With r²SCAN with HSE06 band edges, we obtain for a native O interstitial in SrAl4O7 (strontium dialuminate) (#15) (optimal growth conditions for forming the defect) (remark: further charges may be stable) a defect formation energy at the valence band maximum (q = 0) of 2.37 eV, a defect formation energy at the valence band maximum (q = -1) of 4.63 eV and a defect formation energy at the valence band maximum (q = -2) of 7.38 eV.
With r²SCAN with HSE06 band edges, we obtain for a Sc antisite on the Bi site in ScBiO4 (#65) (at the chemical potentials of the host's decomposition phases) a defect formation energy at the valence band maximum (q = +2) of 2.76 eV, a defect formation energy at the valence band maximum (q = +1) of 3.30 eV, a defect formation energy at the valence band maximum (q = -1) of 3.43 eV and a defect formation energy at the valence band maximum (q = -2) of 4.54 eV.
With r²SCAN+rVV10 with HSE06 band edges, we obtain for a Zr-site vacancy in 1T-zirconium diselenide (#164) (optimal growth conditions for forming the defect) a defect formation energy at the valence band maximum (q = +2) of 2.53 eV, a defect formation energy at the valence band maximum (q = +1) of 2.69 eV, a defect formation energy at the valence band maximum (q = 0) of 2.55 eV, a defect formation energy at the valence band maximum (q = -1) of 3.47 eV, a defect formation energy at the valence band maximum (q = -2) of 3.85 eV and a defect formation energy at the valence band maximum (q = -3) of 5.10 eV.
With r²SCAN+rVV10 with HSE06 band edges, we obtain for interstitial Se in HgCd2Se3 (Cc) (in the growth that favours it most) a defect formation energy at the valence band maximum (q = +2) of 0.93 eV, a defect formation energy at the valence band maximum (q = +1) of 1.14 eV and a defect formation energy at the valence band maximum (q = 0) of 1.54 eV.
Calculations on F on S's site in Cu2InGaS4 (I-4) (in the growth that favours it most) with r²SCAN with HSE06 band edges (remark: further charges may be stable) yield a defect formation energy at the valence band maximum (q = +1) of 0.30 eV, a defect formation energy at the valence band maximum (q = -1) of 2.81 eV and a defect formation energy at the valence band maximum (q = -2) of 5.18 eV.
Calculations on a Sb-for-Si substitution in Os2Si3 (osmium sesquisilicide) (#60) (Wyckoff 8d, x = 0.13, y = 0.4, z = 0.4, optimal growth conditions for forming this defect) with r²SCAN with HSE06 band edges yield a defect formation energy at the valence band maximum (q = +1) of 0.40 eV and a defect formation energy at the valence band maximum (q = 0) of 1.82 eV.
With r²SCAN with HSE06 band edges, we obtain for a N-site vacancy in BaSi7N10 (#7) (lattice site 2a (0.22 0.16 0.34), growth environment most favourable for its incorporation) (remark: further charges may be stable) a defect formation energy at the valence band maximum (q = -3) of 16.25 eV.
With r²SCAN with HSE06 band edges, we obtain for a Si-site vacancy in ZrCaNa2Si2O7F2 (#14) (Wyckoff site 4e at 0.35, 0.62, 0.83, growth conditions giving the lowest defect formation energy) (remark: further charges may be stable) a defect formation energy at the valence band maximum (q = +4) of 2.62 eV, a defect formation energy at the valence band maximum (q = +3) of 2.27 eV, a defect formation energy at the valence band maximum (q = +2) of 2.97 eV, a defect formation energy at the valence band maximum (q = +1) of 4.11 eV, a defect formation energy at the valence band maximum (q = 0) of 6.28 eV and a defect formation energy at the valence band maximum (q = -1) of 9.05 eV.
Calculations on S on Ge's site in Ag2GeTeS2 (Imm2) (in the growth that favours it most) with r²SCAN+rVV10 with HSE06 band edges yield a defect formation energy at the valence band maximum (q = +1) of 2.01 eV, a defect formation energy at the valence band maximum (q = 0) of 2.05 eV, a defect formation energy at the valence band maximum (q = -1) of 2.88 eV and a defect formation energy at the valence band maximum (q = -2) of 4.07 eV.
With r²SCAN with HSE06 band edges, we obtain for an O-for-As substitution in CuAu-ordered GaAs0.5P0.5 (optimal growth conditions for forming the defect) a defect formation energy at the valence band maximum (q = +1) of 1.37 eV, a defect formation energy at the valence band maximum (q = 0) of 2.39 eV and a defect formation energy at the valence band maximum (q = -1) of 3.16 eV.
Calculations on a Ga-site vacancy in Ir2GaBiS6 (#11) (optimal growth conditions for forming the defect) with r²SCAN with HSE06 band edges (remark: further charges may be stable) yield a defect formation energy at the valence band maximum (q = +1) of 2.47 eV, a defect formation energy at the valence band maximum (q = -1) of 2.03 eV, a defect formation energy at the valence band maximum (q = -2) of 2.88 eV and a defect formation energy at the valence band maximum (q = -3) of 4.09 eV.
Calculations on a Te antisite on the Zn site in Zn3TeS2 (#9) (lattice site 4a (0.04 0.4 0.03), growth environment most favourable for its incorporation) with r²SCAN with HSE06 band edges yield a defect formation energy at the valence band maximum (q = +2) of 1.02 eV, a defect formation energy at the valence band maximum (q = +1) of 1.50 eV, a defect formation energy at the valence band maximum (q = 0) of 2.55 eV, a defect formation energy at the valence band maximum (q = -1) of 4.21 eV and a defect formation energy at the valence band maximum (q = -2) of 6.13 eV.